crystal & system & theory & remark & result \\
\hline
the reaction SiH3N(CH3)2* → N(CH3)2* + SiH3* on Ru/Si-terminated CsCl-type RuSi(110) precovered with 4.1 N(CH3)2 per nm² & 0.97 nm² cell & optB88-vdW//rev-vdW-DF2 & the same calculation in rev-vdW-DF2 missed its lab check on clean surfaces' barriers; the surface itself rearranges; the layer rearranges into a higher form than its reference, and a lower one may exist; a pose with a barely broken bond is lower; an adsorbed state may be short-lived; the saddle has no imaginary mode on a rigid slab; further bonds break past the saddle & activation barrier from the adsorbed reactant 1.66 eV \\
a-InGaZnO (In:Ga:Zn = 2:1:1) & Ga atom (bonded to 4 O; 2.84 Å from the defect) at interstitial H (charge -1; as H on metal; nearest metals Ga at 1.6 Å, In at 2.6 Å, Ga at 2.7 Å, Zn at 2.7 Å and Ga at 2.8 Å) & LAK on r2SCAN geometries & such values missed their lab check; a learned potential made the glass; usually not the lowest form at this charge & quadrupole coupling C_Q of ⁷¹Ga -19.1 MHz \\
m-HfO$_{2}$ & Lu–Cu complex (Lu$_\text{Hf}$–Cu$_\text{i}$), charge +1, spin 1/2, about C1 symmetry, nucleus: Hf with 7 O at 2.05 to 2.24 Å and 1 Cu at 2.55 Å, 2.55 Å from the atom with the most spin & DD-PBE0 on HSE06 geometries & - & net spin on the atom (in its Voronoi cell) -0.006 electrons \\
Ga$_{2}$O$_{3}$ (amorphous) & O atom (bonded to 3 Ga; 2.84 Å from the defect) at interstitial H (charge -1; as H on metal; nearest metals Ga at 1.5 Å, Ga at 2.6 Å, Ga at 3.4 Å, Ga at 3.4 Å and Ga at 3.5 Å) & HSE06 on r2SCAN geometries & such values missed their lab check; a learned potential made the glass; usually not the lowest form at this charge & quadrupole coupling C_Q of ¹⁷O 5.10 MHz \\